Calculated properties

Compound  Case  Theory  Remark  Energy difference from the polar Pca2_1 phase, E − E(Pca2_1) [meV per formula unit]
scandium- and chlorine-doped tetragonal Hf0.5Zr0.5O2 (space group P42/nmc) with Sc on 6.25% of the cation sites and Cl on 3.12% of the anion sites  stress-free, Hf15Zr15Sc2O62Cl2 SQS supercell, one configuration  DFT (PBEsol)  the same calculation in r2SCAN+rVV10 missed its lab check; the tetragonal cell is distorted, and is tetragonal only on average  37.1